Calculations on NbWMo2S8 in P-6m2 with r2SCAN+rVV10+SOC yield a D(E) averaged from about 0.4 eV below to about 0.4 eV above E_F of 0.182 states/eV per atom.

Calculations on SrPbRu2O6 in I-42m (+0.8% biaxial strain in the (100) plane) with MACE-MPA-0 (machine-learned potential) yield an E_strained − E_unstrained of 1.055 meV per atom and a direction-averaged in-plane stress σ_ip (positive for tension) of 1.659 GPa.

Calculations on Cd2STe in P3m1 with r²SCAN yield a calculated lowest direct band-gap energy E_dir of 0.473 eV.

Calculations on CsCl-type TiRu with r2SCAN+rVV10 yield a c44 of 96.86 GPa, a VRH Poisson's ratio of 0.281, a v_L (polycrystal) of 6.846 km s⁻¹, a polycrystalline shear wave velocity of 3.779 km s⁻¹ and an elastic Debye temperature θ_D of 515.8 K.